r²SCAN run on Pd₁₀CoNi (I4/mmm, No. 139) (remark: without LO-TO splitting) finished: highest zone-center phonon = 246 cm-1
PET-MAD-S 1.6 (machine-learned potential) run on BaSiF6 (R-3m), +2% uniaxial strain along [0001] (remark: without LO-TO splitting) finished: highest zone-center phonon = 701 cm-1
r²SCAN run on Ga₇P₂As₃Sb₂ (R3m, No. 160), lattice fixed to that of In₇P₂As₃Sb₂ (remark: without LO-TO splitting) finished: highest zone-center phonon = 281 cm-1
r²SCAN run on ordered Sc₀.₅In₀.₅N (P4/nmm, No. 129) (remark: without LO-TO splitting) finished: highest zone-center phonon = 604 cm-1